r2SCAN+rVV10 with HSE06 band edges run on delta-GeS2 (I41/acd), S on Ge's site finished: emission width at 300 K (hole capture at charge -1) = 0.46 eV
r2SCAN with HSE06 band edges run on trigonal BaSr₂MgSi₂O₈ (P3̄m1), N substituting for O, 6i site at (0.18, 0.82, 0.68) finished: emission width at 300 K (electron capture at charge 0) = 0.77 eV
DD-RSH-CAM run on orthorhombic barium tetratitanate (BaTi₄O₉) (Pmmn), Cl substituting for O, at (0.25, 0.6, 0.94) on a 4e lattice site (remark: further charges may be stable) finished: emission width at 300 K (hole capture at charge 0) = 0.74 eV
r2SCAN with HSE06 band edges run on lithium niobite (LiNbO₂), Cl substituting for O finished: emission width at 300 K (hole capture at charge 0) = 0.34 eV
r2SCAN with HSE06 band edges run on monoclinic vanadium pentoxide (V₂O₅) (Cc), Si substituting for vanadium, 4a position with (x, y, z) = (0, 0.13, 0) finished: emission width at 300 K (electron capture at charge 0) = 0.68 eV
DD-RSH-CAM run on orthorhombic lanthanum yttrium oxide (Pnma), O vacancy, Wyckoff position 8d at (0.19, 0.57, 0.69) (remark: further charges may be stable) finished: emission width at 300 K (hole capture at charge +1) = 0.62 eV
r2SCAN with HSE06 band edges run on SrSnSi3O9 (P-6c2), Si on Sn's site finished: emission width at 300 K (electron capture at charge +1) = 0.85 eV
r2SCAN with HSE06 band edges run on LiGaSi₂O₆ clinopyroxene (C2/c), Sn substituting for Ga (remark: The perfect crystal gains by a distortion that a defect or a carrier set off in another calculation, so it is probably unstable at 0 K, and these numbers are for the undistorted form) finished: emission width at 300 K (hole capture at charge -1) = 0.82 eV
r2SCAN+rVV10 with HSE06 band edges run on tetragonal indium(III) telluride (In₂Te₃) (I4₁md), Zn substituting for In (remark: further charges may be stable) finished: emission width at 300 K (electron capture at charge 0) = 0.35 eV
r2SCAN with HSE06 band edges run on Ba3Bi2(PO4)4 (C2/c), Ba on Bi's site (remark: further charges may be stable) finished: emission width at 300 K (electron capture at charge 0) = 0.78 eV
DD-RSH-CAM run on MgAl2O4 spinel (Fd-3m), Li on Mg's site (remark: further charges may be stable) finished: emission width at 300 K (electron capture at charge 0) = 0.94 eV
r2SCAN with HSE06 band edges run on MgHgS2 (P3m1), Fe on Mg's site finished: emission width at 300 K (hole capture at charge 0) = 0.34 eV
r2SCAN with HSE06 band edges run on monoclinic CdGeAsP (Cc), O substituting for As (remark: further charges may be stable) finished: emission width at 300 K (hole capture at charge -1) = 0.27 eV
r2SCAN with HSE06 band edges run on monoclinic SrB₂S₄ (P2₁/c), Li substituting for Sr (remark: further charges may be stable) finished: emission width at 300 K (electron capture at charge 0) = 0.42 eV
r2SCAN with HSE06 band edges run on YAG (YAG), Ti substituting for Y finished: emission width at 300 K (hole capture at charge 0) = 0.63 eV
r2SCAN with HSE06 band edges run on tetragonal MgCdSi₂P₄ (I4̄), Co substituting for Mg finished: emission width at 300 K (hole capture at charge -1) = 0.25 eV